DFT results

Formula & Space group & System & Theory & Result \\
\hline
Ni$_4$Si$_3$Ge & Pm, #6 & under uniaxial strain of +1% in the [100] direction & DFT (PBE) & energy difference ΔE with respect to the unstrained lattice 0.601 meV atom⁻¹; σ$_{uniaxial}$ (tensile > 0) 1.773 GPa \\
w-BN & P63mc & - & DFT (PBEsol) & harmonic average of the effective mass of holes over crystal directions 0.692 m_e \\
PtTe$_2$ & - & atomically thin sheet, in-plane ε$_{xx}$ = ε$_{yy}$ = +2% & DFT (PBEsol) & ionization potential 4.92 eV \\
LuSi$_2$ & P6/mmm, #191 & +1% isotropic strain within the (0001) plane & PBE+D3 & DOS near E$_F$ (about ±0.2 eV) 0.526 states/eV per atom; Fermi-surface average of v$_F$ 7.085 10⁵ m/s; energy difference ΔE with respect to the unstrained lattice 1.447 meV atom⁻¹; average of the two in-plane principal stresses (tension taken as positive) 1.823 GPa \\